Computed values

DFT (r2SCAN) run on CePt2Sn (P63/mmc) finished: NN Pt–Sn separation = 2.77 angstrom, NN Ce–Pt separation = 3.06 angstrom
DFT (r2SCAN) run on MgPRh (P-62m) finished: real part of the dielectric function at 633 nm = 2.6, optical dielectric constant (imaginary part, 633 nm) = 14
DFT (r2SCAN) run on IrLa6Pt2Ru (R3) finished: density of states at the Fermi energy including spin-orbit interaction = 0.68 per eV per atom, cohesion energy calculated with SO coupling = 5.32 eV/atom
DFT (r2SCAN) run on Au2Pt3 (R-3m) finished: d_NN(Pt–Pt) = 2.80 angstrom, d_NN(Au–Au) = 2.81 angstrom
r2SCAN+rVV10 run on CaRb2S4Sn2 (C2/m) finished: effective electron mass in the b direction = 0.19 m₀, electron effective mass along a direction 6° from the reciprocal axis c* = 0.89 m₀, electron effective mass at 6° from the a axis = 1.8 m₀
r2SCAN+U run on C2NiO6Sr (R-3) finished: G-modulus = 37.0 GPa, Young's modulus (Y) = 98.7 GPa, Poisson's ratio ν = 0.33, crystal density = 3.89 g/cc, K = 93.1 GPa, universal elastic anisotropy (A_U) = 2.6
DFT (r2SCAN) run on In3Sr3Zn2 (Cmcm) finished: reflectance at a wavelength of 450 nm = 50 %, reflectance at a wavelength of 550 nm = 58 %, reflectance at a wavelength of 633 nm = 57 %, reflectance at a wavelength of 650 nm = 58 %
DFT (r2SCAN) run on Ru3Al2Sn (P4/mmm) finished: reflectance at a wavelength of 450 nm = 45 %, reflectance at a wavelength of 550 nm = 38 %, reflectance at a wavelength of 633 nm = 30 %, reflectance at a wavelength of 650 nm = 29 %
DFT (r2SCAN) run on PtSc6O12 (R-3) finished: average net Bader charge per Pt atom = 2.01 e, average net Bader charge per Sc atom = 2.11 e, average net Bader charge per O atom = -1.22 e
DFT (r2SCAN) run on C3PTi4 (P63/mmc) finished: interband imaginary permittivity ε″ at 0.5 eV = 18, interband imaginary permittivity ε″ at 0.75 eV = 25, interband imaginary permittivity ε″ at 1 eV = 31, interband imaginary permittivity ε″ at 1.25 eV = 35, interband imaginary permittivity ε″ at 1.5 eV = 25, interband imaginary permittivity ε″ at 2 eV = 17
DFT (r2SCAN) run on MgIn3Ga4 (C2/m) finished: In 5s electron count per atom (filled states) = 1.2, normalized first moment of the occupied In 5s projected density of states about E_F = -4.91 eV, In 5p electron count per atom (filled states) = 1.8, normalized first moment of the occupied In 5p projected density of states about E_F = -3.33 eV, Ga 4s electron count per atom (filled states) = 1.3, normalized first moment of the occupied Ga 4s projected density of states about E_F = -5.61 eV
r2SCAN + spin-orbit coupling run on AsInO3 (Pnma) finished: energy separation of the spin-split valence bands = 0.00 meV, valence-band spin-splitting constant = 0.00 eV Å, spin splitting Δ_CB = 0.00 meV, conduction-band spin-splitting coefficient α = 0.00 eV Å